monoclinic ZrO$_2$, Si$_{Zr}$-H$_{i}$ complex, charge +1, C1 symmetry, local vibrational mode: the highest of 6, mainly a stretch of O-H; r²SCAN (remark: rough, as the stretch pulls hard on its neighbours); Δω$_{harm}$ (H→D at the defect): -884.9 1/cm; harmonic H/D frequency ratio with the defect's H replaced by D: 1.372; ¹⁶O → ¹⁸O isotope shift of the harmonic frequency for an O atom 0.99 Å from the defect H atom: -11.0 1/cm
sapphire (Al$_2$O$_3$), V$_{O}$-H$_{i}$ complex, charge -3, C1 symmetry, local vibrational mode: the 2nd highest of 3; r²SCAN; Δω$_{harm}$ (H→D at the defect): -421.1 1/cm; harmonic H/D frequency ratio with the defect's H replaced by D: 1.381